Simulation summary

| Formula | Symmetry | Case | Theory | Mean outward displacement of first-shell atoms from the defect site [Å] | Maximum host-atom displacement [Å] |
|---|---|---|---|---|---|
| magnesium rhodium silicide Mg₂Rh₂Si | P4/mbm | neutral magnesium-on-silicon antisite defect, cell size N_atoms = 40 | r2SCAN | 0.186 | 0.186 |
| titanium niobium aluminum carbide Ti₃Nb₂Al₂C₃ | R3̄m | neutral carbon monovacancy (next to 3 Nb and 3 Ti), cell size N_atoms = 40 | r2SCAN | 0.059 | 0.082 |
| sodium nickel lead oxide Na₂NiPbO₄ | P2/m | neutral sodium monovacancy (site 1 of 2), cell size N_atoms = 32 | r2SCAN | 0.122 | 0.151 |
| SnHf₂S₄Se₂ | P3m1 | neutral tin-on-hafnium antisite defect (next to 3 S and 3 Se), cell size N_atoms = 36 | r2SCAN+D3(BJ) | 0.030 | 0.109 |